First-principles data

- rhombohedral InGaO3 [R3c], uniaxially strained by +1.5% along [0001]: PBEsol (remark: doubtful) hole effective mass (harmonic mean over directions) 1.477 m₀
- rutile-type ZrO2 [P42/mnm]: WC relative energy vs. the P21/c polymorph 84.07 meV atom⁻¹
- MgCdZn2O4 [P3m1]: PBEsol V/N 12.9 Å3/atom
- tetragonal YSbGa4Al2N8 [I-4m2]: PBE V/N 13.1 Å3/atom